PBE0-D3(BJ)//ωB97X-D3(BJ) predicts that the gas-phase dissociative electron attachment e⁻ + Ge(iPr)Cl3 → Ge(iPr)Cl2⁻ + Cl (remark: not checked against measurements) has a 0 K thermochemical threshold energy of 1.23 eV.
HSE06 on r2SCAN+rVV10 geometries predicts that polar orthorhombic (Pca21) ZrO₂ (clamped to the polar phase's (001) plane at +1% biaxial strain, in its own lowest orientation) (remark: not checked against measurements) has a HOMO energy relative to the polar Pca2_1 film, anion-aligned of -0.01 eV and an E_CBM − E_CBM(polar Pca21 film), aligned at the anions of -0.06 eV.